Simulation summary

Sn_Ga-doped α-Ga2O3 (R-3c) at 6.25% Ga-site occupancy (2.6×10^21 cm^-3), without spin-orbit coupling, periodic arrangement of neutral dopant atoms, undoped bulk r2SCAN cell dimensions by TASK on r2SCAN geometries (remark: not checked against measurements) -> Ω_cell × rms electron–dopant matrix element Mkk′ for k and k′ 0.86 Å⁻¹ apart at 1.91 eV from the band edge 120 eV Å³
the reaction Al(iPr-amd)Cl2* → AlCl2* + iPr-amd* on Al/Ni-terminated NiAl(110), iPr-amd: N,N'-diisopropylacetamidinate by harmonic transition-state theory on rev-vdW-DF2 (remark: this method missed its lab check on barriers) -> log10 of the fraction of gas-phase collisions with the surface that lead to reaction at 300 °C -0.9
clean AlN(10-10) slab, Cl atom (bonded to 2 Al of the surface) of the adsorbed product of the step TiCl4 → TiCl3* + Cl*, adsorbate coverage of 1.08 per nm² by r2SCAN ΔSCF on r2SCAN+rVV10 geometries (remark: not checked against measurements; the product may have lower forms) -> Cl 2p3/2 core-level shift (CLS) from the line of Cl bound to Ti in gas-phase TiCl4 -2.44 eV, Cl 2p3/2 binding-energy shift excluding final-state relaxation, relative to Cl bound to Ti in gaseous TiCl4 -1.41 eV, electronic relaxation part of the chlorine 2p3/2 XPS shift, referenced to Cl attached to Ti in TiCl4 vapour -1.03 eV
Si solute atom at the [001] symmetric tilt Σ5 (210) grain boundary in face-centred cubic Al, segregation site: most open Al, boundary area per solute atom = 0.89 nm² by DFT (r2SCAN) (remark: this method missed its lab check) -> energy of the segregated solute minus that of the solute on a substitutional site in bulk Al 0.05 eV
GeS2 in the amorphous state, one HCl molecule, lowest-energy solute site in one amorphous cell, centred 2.92 Å from the nearest atom of the solute-free host, minimum solute–host separation r(H–S) = 2.12 Å by r2SCAN+rVV10 (remark: not checked against measurements; a learned potential made the glass; for the intact gas, which may also react with the glass) -> dissolution energy (referenced to the free gas, negative if favorable) -0.36 eV, zero-point energy correction to the solution energy 0.04 eV
bare monoclinic HfO2(001), Cl atom (bonded to Ta; Cl-Ta 2.31 Å) of intact adsorbed TaCl5, coverage 0.95 per nm² by r2SCAN on r2SCAN+rVV10 geometries (remark: the surface is metastable, as it has a lower form; at best metastable, as a reacted form is lower) -> atoms-in-molecules (AIM) charge on Cl in the ground state -0.53 e, Q_Bader of Cl (final state, incl. core-hole charge) 0.11 e, increase in the adsorbate's Bader electron population with the core hole (an overestimate of the charge transfer) 0.29
Ge monovacancy in the vicinity of the Si0.75Ge0.25(110)/SiO2 interface with Si0.75Ge0.25 epitaxially strained to Si, distance into Si0.75Ge0.25 from interface 1: 6.8 Å, first coordination shell of 1 Ge and 3 Si by hybrid DFT (HSE06) (remark: one site in one model; a nearby site is lower; a lower state of another sort isn't counted; this method missed its lab check) -> ε(-1/-2) − E_VBM, a-SiO2 4.35 eV, energy from the -1/-2 transition level up to the amorphous SiO2 CBM 3.12 eV
anatase TiO2 (I41/amd) with Sn/(Sn+Ti) = 6.25% (1.8×10²¹ cm⁻³), without spin-orbit coupling, periodic arrangement of neutral dopant atoms, undoped bulk r2SCAN cell dimensions by LAK on r2SCAN geometries (remark: not checked against measurements) -> number of free carriers per dopant atom in the host bands 0.00
Pca2₁ HfO2 with 12.5% Sc on cation sites, compensated by vacancies on 3.12% of O sites, Hf28Sc4O62 SQS (one configuration), (111) film strained biaxially by -2%, collective polarization reversal with role reversal of polar and spacer layers by r2SCAN+rVV10 -> mean anion travel with respect to the cation sublattice 0.545 Å, anion effective charge Z_eff averaged over its displacement -1.95 e
Ta2N [P-31m], B(i) migration, resting state B_N plus kicked-out N, rate-limiting saddle of three-dimensional migration, CN = 5 Ta, off-lattice host N by DFT (r2SCAN) -> energy ħω of the lower of the two B modes transverse to the diffusion path (frozen lattice) 38 meV, upper local-mode energy ħω_⊥ of boron transverse to the path (frozen host) 124 meV
Sn [I4_1/amd], tI4 β-Sn-type structure, tension along [001] under uniaxial stress by DFT (r2SCAN) -> small-strain Young's modulus 74 GPa
bare Co(0001), Cl atom (bonded to 3 Co of the surface; one of 2 alike) of the adsorbed product of the step SiH2Cl* → SiH2* + Cl* (earlier: SiH2Cl2 dissociates at its bond to Cl), coverage 1.19 per nm² by r2SCAN ΔSCF on r2SCAN+rVV10 geometries (remark: its lab check passed, but had no case like this; the product may have lower forms) -> Cl 2p3/2 core-level binding energy relative to EF (calibrated against one experimental peak) 198.64 eV
rhombohedral AlLaO3 [R-3c], Ca–vacancy defect pair (Ca(La)–V(O)), net charge +1 e by DFT (r2SCAN) (remark: such values missed their lab check) -> initial-state O 1s core-level shift (CLS) in binding energy vs. pristine bulk, mean over 2 atoms 2.2 Å from the defect centre 0.29 eV, initial-state O 1s core-level shift (CLS) in binding energy vs. pristine bulk, mean over 2 atoms 2.4 Å from the defect centre 0.29 eV, initial-state O 1s core-level shift (CLS) in binding energy vs. pristine bulk, mean over 2 atoms 3.3 Å from the defect centre -0.06 eV, initial-state O 1s core-level binding energy shift relative to the pristine crystal for an atom 3.4 Å from the defect center -0.01 eV, O 1s binding energy shift from the defect-free crystal in the initial-state approximation, for one atom 3.5 Å from the defect centre (lower value of 2 site types at this distance) 0.00 eV, initial-state O 1s core-level binding energy shift relative to the pristine crystal, averaged over 4 atoms at 3.5 Å from the defect center (higher value of 2 inequivalent site types at that distance) 0.35 eV
the reaction Ir(CH2CHCHCH2)(Cp)* → Ir(CH2CHCCH2)(Cp)* + H* on Ir(211) precovered with 7.7 CO per nm², 1.82 nm² cell by RPBE//rev-vdW-DF2 -> transition-state energy relative to the gas-phase reactant 1.40 eV
diamond cubic Si [Fd-3m], Pt on Si's site next to interstitial Li, charge 0, spin 1/2, about C1 symmetry, nucleus: Si with 4 Si at 2.35 to 2.36 Å, 3.86 Å from the atom with the most spin, mean of 2 alike by r2SCAN on HSE06 geometries (remark: the ground state is unsure) -> Voronoi spin population of the atom 0.032 electrons
Zr(CH3CH(CH2)CH3)Cl3* → ZrCl3* + CH3CH(CH2)CH3* on the Al-terminated D0_23-ZrAl3(110) surface by rev-vdW-DF2 (remark: this method missed its lab check) -> forward barrier Ea,fwd, referenced to the adsorbed reactant 0.56 eV
the reaction Ru(dmbd)(CO)3* → Ru(CH3C(CH2)C(CH2)CH2)(CO)3* + H* on Ru(10-15) precovered with 11.8 H per nm², 1.69 nm² cell, dmbd: 2,3-dimethylbutadiene by RPBE//rev-vdW-DF2 (remark: the clean surface was searched harder than the layer; it binds differently on the clean surface) -> transition-state energy relative to that on the clean surface, both referenced to the gas phase 3.63 eV
clean cubic TaN(100) in a distorted geometry, surface Ta atom (bonded to 5 N, and to Si of the adsorbate; 0.5 Å below the adsorbate-free surface's top heavy atom) beside intact adsorbed SiF4, adsorbate coverage of 0.65 per nm² by PBEsol ΔSCF on r2SCAN+rVV10 geometries (remark: its lab check passed, but had no case like this; the thin slab distorts; the surface is metastable, as it has a lower form; partly dissociated, with a bond stretched by over 18%; the slab is probably too thin, so it may be 0.4 eV off; its calibration, in a metal, may not carry over) -> Ta 4f7/2 core-level binding energy relative to EF (calibrated against one experimental peak) 23.56 eV
AlGaSb2 [P-4m2], C substitutional on Ga, ordered phase of the alloy by hybrid DFT (HSE06) (remark: this method missed its lab check) -> highest stable defect charge state 1 e, lower limit of the stable charge states -1 e
cubic Sc2O3 [Ia-3], Nb on Sc's site, on the 8a site with 6 O neighbours at a mean 2.12 Å by DD-RSH-CAM -> highest stable defect charge state 2 e, lower limit of the stable charge states -2 e
VSi2 [P6_222], F(i) migration, highest TS for [001] diffusion, F coordination: 2 Si + 1 V by DFT (r2SCAN) (remark: rough, from a coarse k-mesh) -> defect relaxation volume 14.2 Å3
a Ga dangling bond (backed by two As and one O) near the interface of Al2O3 on cation-terminated In0.5Ga0.5As(001), 0.5 Å into the In0.5Ga0.5As from interface 2, the lower cation-terminated (001) face of In0.5Ga0.5As against Al2O3, total charge 0, reaction: among the atoms of Ga-H + H′2, a step that breaks In-H and H-H and forms Ga-H, In-O and H-H by RPBE + transition-state theory with a kT/h prefactor (remark: one path at one site in one model; a more direct path may be much lower; not checked against measurements) -> log10(k_rev/s⁻¹) with zero-point energy correction at 125 °C 5.5, log10(k_rev/s⁻¹) with zero-point energy correction at 400 °C 8.8
fluorinated (0001)-oriented alpha-phase Al2O3, fluorine areal density 15.3×10¹⁴ cm⁻², ligand transfer F* + SiBr4 → Br* + SiFBr3, which hands Br to a top Al atom (originally bonded to 3 O and 3 F), 1.37 nm^2 surface supercell by r2SCAN+rVV10 (remark: a surface atom is also pulled from its site; the product has a lower form) -> new Br–Al bond length in the product 2.20 Å
Al2Au [Fm-3m], unsupported 2.97-nm-thick nanosheet with (110) faces, made, 14 atomic layers thick, [1-10] transport direction, T = 300 K by RPBE on rescaled r2SCAN geometries (remark: not checked against measurements) -> ballistic electrical conductance per unit width with a rigid -0.2 eV shift of the Fermi level 24.8 G₀/nm, ballistic electrical conductance per unit width with a rigid -0.1 eV shift of the Fermi level 24.6 G₀/nm, ballistic electrical conductance per unit width with a rigid +0.1 eV shift of the Fermi level 23.9 G₀/nm, ballistic electrical conductance per unit width with a rigid +0.2 eV shift of the Fermi level 22.1 G₀/nm
a single Mn adatom at an A step (with a square microfacet) of Os(0001) by r2SCAN+rVV10 (remark: this method missed its lab check on barriers) -> diffusion barrier for hops on the terrace above the step 0.168 eV, diffusion barrier for hopping along the lower step edge 0.612 eV, step-descent barrier by hopping, from the upper step edge 0.251 eV, ΔEES for the hopping mechanism, ETS(descent) − ETS(terrace) 0.216 eV
first intermediate of Si-Ge bond rupture in Si(GeH3)(OH)2-GeH3 (cluster representation of SiGe) by F⁻ in water, 6 further explicit waters, etchant at 1 mol/L, associative path; at this point: adduct by ωB97M-V/SMD//B3LYP-D4 -> Si-Ge Wiberg bond order (bond to the leaving group) 0.85, q_IAO(central Si) 1.30 e, IAO charge q(Ge) of the leaving atom 0.11 e, Wiberg bond order of the new Si–F bond 0.41
gaseous Ir(C5Me5)(CO)2, name: dicarbonyl(pentamethylcyclopentadienyl)iridium by G0W0@ωB97X-D3(BJ)//ωB97X-D3(BJ) (remark: not checked against measurements) -> EB of occupied level 7 (numbered from the HOMO, degenerate levels grouped) 12.1 eV, EB of occupied level 8 (numbered from the HOMO, degenerate levels grouped) 12.2 eV, EB of occupied level 9 (numbered from the HOMO, degenerate levels grouped) 13.0 eV, EB of occupied level 10 (numbered from the HOMO, degenerate levels grouped) 13.3 eV, EB of occupied level 11 (numbered from the HOMO, degenerate levels grouped) 13.6 eV, EB of occupied level 12 (numbered from the HOMO, degenerate levels grouped) 14.2 eV
amorphous In-Zn oxide (In:Zn = 1:5), O atom (bonded to 2 In and 2 Zn; 3.29 Å from the defect) at an O vacancy (charge 0; the missing O was bonded to 1 In and 3 Zn; nearest metals In at 2.1 Å, Zn at 2.2 Å, Zn at 2.5 Å, Zn at 2.7 Å and Zn at 3.1 Å) by HSE06 on r2SCAN geometries (remark: such values missed their lab check; a learned potential made the glass; it may ionize in a larger cell) -> C_Q(¹⁷O) 3.56 MHz
Al(CH3CH(CH2)CH3)F2(ad) dissociation to AlF2(ad) + CH3CH(CH2)CH3(ad) over Ni2Al3(10-11) (Al termination) by RPBE//rev-vdW-DF2 (remark: this method puts whole depositions too far uphill) -> reaction energy with each species adsorbed separately 0.35 eV
Ti diffusion along the coincidence interface of Rh(111) with Ti-terminated TiN(111), coincidence-site match of 16:13 surface cells, θ = 13.9°, TiN strain -0.4%, -0.4% by RPBE (remark: the same calculation in r2SCAN missed its lab check; an idealized interface; metastable, as the host can rebuild around the defect) -> segregation energy from the energetically most favorable site in bulk rhodium (negative if exothermic) 0.13 eV
gas-phase ligand exchange Ru(C2H5)Cp(CO)2 + Al(CH3)3 → Ru(C2H5)(CH3)(CO)2 + Al(CH3)2Cp by PW6B95-D3(BJ)//ωB97X-D3(BJ) (ωB97X-V for some structures) (remark: not checked against measurements) -> enthalpy of reaction at 298 K 161.4 kJ/mol
antipolar o-ZrO2 (100) film (Pbca, freestanding, 6 cation layers thick), top and bottom surfaces each with 2 H2O added per 27 Å², Miller indices of the 10.1 × 5.3 × 5.1 Å cell by one-shot HSE06 on r2SCAN+rVV10 orbitals and geometries (remark: the same calculation in r2SCAN+rVV10 missed its lab check; the bare film is only metastable) -> E_ads per H2O on the clean slab (negative if exothermic) -1.494 eV